crystal & case & functional & remark & Arrhenius activation energy of the reaction from the adsorbed state (400 °C) [eV] & log10 of the rate constant of the reaction from the adsorbed state in s⁻¹ (400 °C) & log10 of the reverse rate constant in s⁻¹ (400 °C) & Arrhenius activation energy of desorption of the gaseous product (400 °C) [eV] & log10 of the rate constant of desorption of the gaseous product in s⁻¹ (400 °C) & log10 of the reaction probability per collision (400 °C) \\
\hline
amorphous SiO$_2$ film surface with an areal OH density of 4.1/nm² & reaction O-H* + MoO2Cl2 → O-MoO2Cl* + HCl at a full inhibitor layer of hexamethyldisilazane (bound by SiMe3(NHSiMe3) + H* → SiC3H9* + SiC3H11N; 2.8 per nm²), less one molecule per cell,, A = 1.45 nm², P = 10 Pa & transition-state theory on rev-vdW-DF2//r²SCAN+rVV10 & not checked against measurements; one patch of a glass that a learned potential made; the slab has a lower form; with estimated vibrations & 0.66 & 7.4 & 9.0 & 0.35 & 12.5 & -6.8 \\